Simulation summary

formula; space group; functional; surface energy [J/m2]
Zn5Pt6Mn (112) surface; Cmmm, no. 65; r2SCAN meta-GGA; 1.71
Au2Mg4Ca (201) surface; P42/mnm, no. 136; r2SCAN meta-GGA; 0.88
NaSb (10-2) surface; P21/c, no. 14; r²SCAN+rVV10; 0.33
Li12K3CsSi4O16 (130) surface; I4/m, no. 87; r2SCAN meta-GGA; 0.70